DFT results

1. ScNi2In (P63/mmc): DFT (r2SCAN) imaginary part of the interband dielectric function at 0.5 eV 72, imaginary part of the interband dielectric function at 0.75 eV 28, imaginary part of the interband dielectric function at 1 eV 29, imaginary part of the interband dielectric function at 1.25 eV 25, imaginary part of the interband dielectric function at 1.5 eV 17, imaginary part of the interband dielectric function at 2 eV 10
2. K2LiU2S6 (C2/m): r2SCAN+rVV10 atomic volume 27.3 Å³/atom
3. Pr2Cu2O2TeSe (P4mm): hybrid DFT (HSE06) (remark: 4f levels left out) calculated minimum direct band gap 2.18 eV, calculated band-gap energy (incl. SOC) 2.04 eV, calculated min. direct gap (incl. SOC) 2.04 eV
4. La2AuZn3Al4 (P-4m2): DFT (r2SCAN) density of states at the Fermi level 0.33 per eV per atom
5. MgHfN2 (R-3m): r2SCAN + SOC SOC-corrected r2SCAN band gap 1.55 eV
6. Mg5Pd6As (Cmmm): DFT (r2SCAN) incompressibility 110 GPa
7. Ta4MnCo (I422): DFT (r2SCAN) E_form -0.05 eV/atom
8. Ca2YSnO (P4/mmm): DFT (r2SCAN) real permittivity ε′ at 633 nm 5.8, imaginary dielectric function ε_2(633 nm) 5.5
9. Cu2ZnGa (Fm-3m): DFT (r2SCAN) imaginary part of the interband dielectric function at 3 eV 15, imaginary part of the interband dielectric function at 5 eV 6.5
10. rhombohedral NaAsF6 (R-3): DFT (r2SCAN) As 4s orbital occupancy per atom 0.6, occupied As 4s band centre relative to the VBM -8.18 eV, As 4p orbital occupancy per atom 0.9, occupied As 4p band centre relative to the VBM -4.41 eV, F 2p orbital occupancy per atom 5.6, occupied F 2p band centre relative to the VBM -1.53 eV
11. CeSmO2Cl2 (P4mm): r2SCAN+U shifted to the HSE06 gap n(0) 1.93, high-frequency relative permittivity 3.71, optical constant n at 589 nm 1.95, long-wavelength refractive-index anisotropy 0.034, birefringence at a wavelength of 589 nm 0.036, Abbe value 52
12. Zr3Ir2CuZnGa2 (Amm2), iridium-193 Mössbauer spectra: DFT (r2SCAN) Ir Mössbauer shift δ (w.r.t. Ir metal) 1.56 mm/s
13. Zr3Nb2Ge3 (P63/mcm): DFT (r2SCAN) (remark: metallic, and in good metals electrons carry most of the heat) κ_el at 300 K from the Wiedemann–Franz relation 12 W/mK, K/G 2.03, longitudinal sound velocity 5.70 km/s, v_t 3.11 km/s, v_m 3.47 km/s, Debye temp. 389 K, minimum lattice thermal conductivity 0.94 W/mK
14. LiCa2NpO6 (R3): hybrid DFT (HSE06) calculated E_g 3.13 eV
15. Mn2GaCr3Se8 (R-3m): DFT (r2SCAN) electron effective mass m* 0.31 m0
16. WMoSi4 (P4/mmm): DFT (r2SCAN) reflectance at 450 nm 52 %, reflectance at 550 nm 46 %, reflectance at 633 nm 44 %, reflectance at 650 nm 44 %